Calculated properties

[DFT (PBEsol)] Hf4AlN3 (space group P63/mmc): shear elastic modulus = 132 GPa, Young modulus = 327 GPa
[r2SCAN+rVV10] BiTi (space group P4/nmm): shear elastic modulus = 10 GPa, Young modulus = 28 GPa
[r2SCAN meta-GGA] Ti3Pr2O8Cl2 (space group Pbcn): shear elastic modulus = 49 GPa, Young modulus = 125 GPa
[r2SCAN meta-GGA] AlTa2TiC2 (space group P63/mmc): shear elastic modulus = 152 GPa, Young modulus = 369 GPa
[r2SCAN+rVV10] GdS2H (space group R-3m): shear elastic modulus = 12 GPa, Young modulus = 33 GPa
[r2SCAN meta-GGA] SnRh7 (space group Fm-3m): shear elastic modulus = 128 GPa, Young modulus = 327 GPa
[r2SCAN+rVV10] Al3AgAs2Te2 (space group C2): shear elastic modulus = 27 GPa, Young modulus = 71 GPa
[r2SCAN+U+rVV10] FeCaO2 (space group P-421m): shear elastic modulus = 46 GPa, Young modulus = 120 GPa